Simulation summary

Crystal, Symmetry, Theory, Remark, Result
BaO(100)/trigonal Si3N4(10-10) stack, -, r²SCAN+rVV10 with HSE06 band edges, -, valence band offset of BaO with respect to Si3N4 1.46 eV; conduction band offset of BaO with respect to Si3N4 -1.45 eV
Au(111) grown on Li2Te(111), -, r²SCAN+rVV10, -, smallest cross-interface atomic separation 2.51 Å; dipole potential step across the interface 1.98 eV
tetragonal CoTi2, I4/mcm, DFT (PBEsol), -, magnetization M 0.0 μ_B/atom
TiN(100) grown on SrAg5(10-10), -, r²SCAN+rVV10, -, work per unit area to separate the interface into two free surfaces 1.15 J/m²; smallest cross-interface atomic separation 2.44 Å; Φ(TiN) − Φ(SrAg5) -1.33 eV
MgO(100)/AgGaTe2(101) stack, -, r²SCAN+rVV10 with HSE06 band edges, -, valence band offset of MgO with respect to AgGaTe2 -1.64 eV; conduction band offset of MgO with respect to AgGaTe2 3.99 eV
"P42/mnm MgF2(101) on P21 Te2O5(10-1), fit 3", -, r²SCAN+rVV10, -, work per unit area to separate the interface into two free surfaces 1.13 J/m²; smallest cross-interface atomic separation 2.00 Å; dipole potential step across the interface -0.374 eV
1L-MoTe2/1L-MoS2, -, r²SCAN+rVV10 with HSE06 band edges, this method failed a lab check: barrier for holes, valence band offset of MoS2 with respect to MoTe2 -1.09 eV
"In0.3125Ga0.6875As0.5625Sb0.4375/In0.0625Al0.9375As heterojunction, (001) orientation, at the in-plane lattice constant of In0.25Al0.75As", -, HSE06 + SOC, -, conduction band offset of In0.0625Al0.9375As with respect to In0.3125Ga0.6875As0.5625Sb0.4375 0.273 eV; valence band offset of In0.3125Ga0.6875As0.5625Sb0.4375 with respect to In0.0625Al0.9375As 1.11 eV; theoretical Eg(In0.3125Ga0.6875As0.5625Sb0.4375) 0.466 eV; theoretical Eg(In0.0625Al0.9375As) 1.85 eV
LiCl(100) grown on SrO(100), -, r²SCAN+rVV10, -, work per unit area to separate the interface into two free surfaces 0.742 J/m²; smallest cross-interface atomic separation 2.31 Å; dipole potential step across the interface 2.72 eV
F-43m ZnS(111)A on P63/mmc GaSe(0001), -, r²SCAN+rVV10, -, work per unit area to separate the interface into two free surfaces 0.376 J/m²; smallest cross-interface atomic separation 2.96 Å; dipole potential step across the interface 0.603 eV
TaS2(0001) grown on ZrAl3(001), -, r²SCAN+rVV10, -, work per unit area to separate the interface into two free surfaces 1.81 J/m²; smallest cross-interface atomic separation 2.57 Å; Φ(TaS2) − Φ(ZrAl3) 1.84 eV
trigonal Mg3S4, P-3m1, r2SCAN meta-GGA, -, mass per unit volume 2.55 g/cc; energy relative to the most stable decomposition products 74 meV atom⁻¹; E_coh 3.78 eV atom⁻¹
cubic CaTe8Y6, Fm-3m, r²SCAN+rVV10, -, ΔEf -1.7 eV atom⁻¹
BAs(110)/BeO2H2(001) stack, -, r²SCAN+rVV10 with HSE06 band edges, -, valence band offset of BAs with respect to BeO2H2 4.89 eV; conduction band offset of BAs with respect to BeO2H2 -0.960 eV
TeO2(101) grown on SeO2(100), -, r²SCAN+rVV10, -, work per unit area to separate the interface into two free surfaces 0.227 J/m²; smallest cross-interface atomic separation 2.55 Å; dipole potential step across the interface 0.234 eV
P63mc CdS(11-20) on Cmcm Al2TiO5(011), -, r²SCAN+rVV10, -, work per unit area to separate the interface into two free surfaces 0.381 J/m²; smallest cross-interface atomic separation 2.33 Å; dipole potential step across the interface 0.819 eV
"LiF(100)/Cs2O(10-14) stack, coincidence cell 2", -, r²SCAN+rVV10 with HSE06 band edges, -, valence band offset of LiF with respect to Cs2O -4.91 eV; conduction band offset of LiF with respect to Cs2O 4.67 eV
1L-SnS2/1L-MoSi2N4, -, r²SCAN+rVV10, -, binding energy per unit area 16.1 meV/Å^2; interlayer separation 3.34 Å; interlayer dipole step 0.0982 eV
TiRu(100) grown on BaZrO3(100), -, r²SCAN+rVV10, this method failed a lab check: work of separation, work per unit area to separate the interface into two free surfaces 3.11 J/m²
amorphous AlSmO3 on top of GaN, -, dielectric-dependent PBE0, a learned potential made the glass; 4f levels left out, theoretical Eg (insulator) 6.23 eV
hexagonal Ir2Si, P-62m, r2SCAN meta-GGA, -, magnetization M 0.0 μ_B/atom
"Sr3V2O8(01-12)/Si(100) stack, coincidence cell 2", -, r²SCAN+rVV10 with HSE06 band edges, -, valence band offset of Sr3V2O8 with respect to Si -4.07 eV; conduction band offset of Sr3V2O8 with respect to Si 0.0443 eV
"Hg0.6875Zn0.3125Te/Zn0.125Cd0.125Mg0.75S0.125Te0.875 heterojunction, (110) orientation, at the in-plane lattice constant of CdTe", -, HSE06 + SOC, -, conduction band offset of Zn0.125Cd0.125Mg0.75S0.125Te0.875 with respect to Hg0.6875Zn0.3125Te 1.22 eV; valence band offset of Hg0.6875Zn0.3125Te with respect to Zn0.125Cd0.125Mg0.75S0.125Te0.875 0.773 eV; theoretical Eg(Hg0.6875Zn0.3125Te) 0.124 eV; theoretical Eg(Zn0.125Cd0.125Mg0.75S0.125Te0.875) 2.12 eV
Ti3Ta5C4, P21, r2SCAN meta-GGA, -, bulk modulus B0 234 GPa
Ir(001) deposited on Hf-terminated orthorhombic perovskite-structured SrHfO3(010), -, r²SCAN+rVV10, -, interface spacing 2.06 Å
hexagonal C2GeTa2Ti, P63mc, r2SCAN meta-GGA, -, magnetization M 0.0 μ_B/atom
"Pd2Si(10-10) on a cubic C(110) substrate, coincidence cell 2", -, r²SCAN+rVV10 with HSE06 band edges, this method failed a lab check: a barrier's change between two metals on one substrate, electron injection barrier 4.16 eV; hole injection barrier 1.14 eV
In(001) on a SrO(100) substrate, -, r²SCAN+rVV10 with HSE06 band edges, this method failed a lab check: a barrier's change between two metals on one substrate, electron injection barrier 1.59 eV; hole injection barrier 3.18 eV
Fm-3m Li2O(111) on R-3c LaAlO3(0001), -, r²SCAN+rVV10, -, work per unit area to separate the interface into two free surfaces 0.856 J/m²; smallest cross-interface atomic separation 1.88 Å; dipole potential step across the interface -0.434 eV
ScB2(10-11) grown on CaO(100), -, r²SCAN+rVV10, this method failed a lab check: work of separation, work per unit area to separate the interface into two free surfaces 0.735 J/m²
rhombohedral Ca3O12Ta4, R32, r2SCAN meta-GGA, -, ΔEf -3.2 eV atom⁻¹
YGe deposited on Si(110), -, r2SCAN meta-GGA, -, interface energy -0.148 J/m²